With r²SCAN, we obtain for monoclinic ZnAg<sub>2</sub> (#12) an electrons per atom (filled shells, Ag 4d) of 9.9, a band centre from the Fermi level (filled shells, Ag 4d) of -5.02 eV, an electrons per atom (filled shells, Zn 3d) of 10 and a band centre from the Fermi level (filled shells, Zn 3d) of -7.80 eV.